{"compound": "one V atom on free-standing monolayer h-BN with a divacancy", "method": "rev-vdW-DF2 on r2SCAN+rVV10 geometries", "remark": "not checked against measurements; leaving the opening costs more", "permeation barrier across the sheet, referenced to the landing site [eV]": 0.59}
{"compound": "one Br atom on free-standing monolayer h-BN with a four-atom hole (one N and its three neighbours) whose 6 rim atoms are replaced by O", "method": "HSE06-D3(BJ) on r2SCAN+rVV10 geometries", "remark": "r2SCAN+rVV10 missed the one such barrier measured; the atom probably desorbs more easily than it passes; partly strain, at r2SCAN+rVV10's lattice constant", "activation energy for crossing the sheet from the site where it lands [eV]": 1.79}
{"compound": "single Cs atom on freestanding 1H-MoSe2 monolayer with an Se divacancy formed by removing the top and bottom Se atoms of one column", "method": "HSE06+rVV10 on r2SCAN+rVV10 geometries", "remark": "not checked against measurements; assumes that the spin changes freely", "permeation barrier across the sheet, referenced to the landing site [eV]": 4.10}
{"compound": "single nitrogen atom on a perfect, unsupported monolayer of hexagonal BN", "method": "r2SCAN+rVV10", "remark": "r2SCAN+rVV10 missed the one such barrier measured; bonds of the sheet break open; the atom probably desorbs more easily than it passes; changing places with one of the sheet's atoms may be far easier; changing places with one of the sheet's atoms is probably far easier", "activation energy for crossing the sheet from the site where it lands [eV]": 2.54}
{"compound": "one Al atom on free-standing pristine monolayer h-BN, at 2% biaxial tension", "method": "r2SCAN+rVV10", "remark": "not checked against measurements", "permeation barrier across the sheet, referenced to the landing site [eV]": 5.56}
{"compound": "single Ta atom adsorbed on a free-standing 1H-MoS2 monolayer containing one substitutional Re at one Mo site", "method": "r2SCAN+rVV10", "remark": "not checked against measurements", "permeation barrier across the sheet, referenced to the landing site [eV]": 2.86}
{"compound": "single Hf atom adsorbed on a free-standing 1H-MoS2 monolayer containing one substitutional Nb at one Mo site", "method": "r2SCAN+rVV10", "remark": "not checked against measurements; a trap on the path costs more to leave; assumes that the spin changes freely", "permeation barrier across the sheet, referenced to the landing site [eV]": 2.79}
{"compound": "one Mn atom on suspended graphene with a V2 defect whose 4 dangling-bond atoms are exchanged alternately for N and O", "method": "RPBE on r2SCAN+rVV10 geometries", "remark": "not checked against measurements; leaving the opening costs more", "permeation barrier across the sheet, referenced to the landing site [eV]": 0.31}